Computed values

ScF3(100) at its fivefold site, ligand transfer F* + SiCl3(CH3) → Cl* + SiFCl2(CH3), which hands Cl to a top Sc atom (originally bonded to 5 F), 1.62 nm² cell by rev-vdW-DF2//r²SCAN+rVV10 (remark: r2SCAN+rVV10 missed its lab check on barriers; a more strongly bound state lies off this path; the barrier may be largely the molecule's release from another site) -> largest cumulative energy rise from any state to a later one on the reaction and desorption pathway 0.36 eV
cristobalite-like GeSe2 in I-42d, Au on Ge's site by HSE -> shortest Au–Se separation, defect charge +2 2.44 angstrom, off-center distance of the Au dopant, charge state +2 1.80 angstrom, shortest Au–Se separation, defect charge +1 2.38 angstrom, off-center distance of the Au dopant, charge state +1 0.50 angstrom, shortest Au–Se separation, defect charge -1 2.49 angstrom, off-center distance of the Au dopant, charge state -1 0.03 angstrom
HfSiO4 in I41/amd, Co on Hf's site, net spin 4 μB at charge -1 and 3 μB at charge -2 by HISS (remark: such values missed their lab check) -> emission linewidth at 0 K for electron capture by the -1 charge state 0.56 eV, emission linewidth at 0 K for hole capture by the -2 charge state 0.54 eV
aqueous Ta-O scission with F⁻ as the etching species (TaO(OH)2-OTaO(OH)2 cluster for Ta2O5), plus 4 explicit H2O, etchant conc. 1 M, route beginning with attachment of the incoming group to the metal by ωB97M-V/SMD//B3LYP-D4 (remark: this method missed its lab check; includes the metal's uptake of water; the metal may hold too few waters; forms with a further bridge, which can be much lower, were left out) -> ΔE_elec of the product complex vs. separated reactants -170.8 kJ mol⁻¹